Simulation summary

Hacac adsorbed on Al/Co-terminated CoAl(110), Hacac: acetylacetone (enol) / detailed balance with unit sticking on rev-vdW-DF2 (remark: this method missed its lab check on binding energies) / log10 of the desorption rate constant in s⁻¹ at 200 °C: 3.8 / log10 of the desorption rate constant in s⁻¹ at 300 °C: 6.6 / log10 of the desorption rate constant in s⁻¹ at 400 °C: 8.5
adsorbed CH3I on Co/Si-terminated CoSi2(110) / detailed balance with unit sticking on rev-vdW-DF2 (remark: this method missed its lab check on binding energies) / log10 of the desorption rate constant in s⁻¹ at 200 °C: 7.1 / log10 of the desorption rate constant in s⁻¹ at 300 °C: 8.5 / log10 of the desorption rate constant in s⁻¹ at 400 °C: 9.4
Al(CH3CH(CH2)CH3)Br2 adsorbed on Al/Sc-terminated Al3Sc(111) / detailed balance with unit sticking on r²SCAN+rVV10//rev-vdW-DF2 (remark: the same calculation in rev-vdW-DF2 missed its lab check on binding energies) / log10 of the desorption rate constant in s⁻¹ at 200 °C: -4.6 / log10 of the desorption rate constant in s⁻¹ at 300 °C: -0.7 / log10 of the desorption rate constant in s⁻¹ at 400 °C: 2.0
adsorbed CH3CCC(CH3)O on Al/Ni-terminated NiAl(110) / detailed balance with unit sticking on RPBE//rev-vdW-DF2 (remark: the same calculation in rev-vdW-DF2 missed its lab check on binding energies) / log10 of the desorption rate constant in s⁻¹ at 200 °C: 6.9 / log10 of the desorption rate constant in s⁻¹ at 300 °C: 9.1 / log10 of the desorption rate constant in s⁻¹ at 400 °C: 10.7